First-principles data

a 3-layer MoS2 nanosheet with mirror-symmetric AbA–BcB–AbA stacking (stacking read from the bottom up, capitals denote anions, perpendicular displacement field D/ε0, positive from bottom to top, ions clamped) was studied in HSE06 on r²SCAN+rVV10 geometries (remark: not checked against measurements), where its out-of-plane electronic sheet polarizability divided by ε_0 (slope of the potential step as a function of field) equals 15.21 Å.
Within HSE06 on r²SCAN+rVV10 geometries, a 3-layer WS2 slab with the stacking sequence AbA-CaC-AbA (stacking read from the bottom up, capitals denote anions, perpendicular displacement field D/ε0, positive from bottom to top, ions clamped) (remark: not checked against measurements) is found to have an out-of-plane electronic sheet polarizability divided by ε_0 (slope of the potential step as a function of field) of 15.12 Å.